Simulation summary

crystal	space group	functional	remark	mean distance from the As site to its 4 nearest neighbours [Å]
lutetium arsenate	I4_1/amd, tetragonal	PBEsol	doubtful	1.708